Computed values

* tricarbonyl(1,3-cyclohexadiene)ruthenium adsorbed on amorphous SiO2 with 4.1 Si-CH3 per nm², 0.69 intact molecules per nm²: HSE06-D3//r2SCAN+rVV10 (remark: not checked against measurements; one small patch, and a learned potential made the glass) adsorption energy (negative if bound) -0.70 eV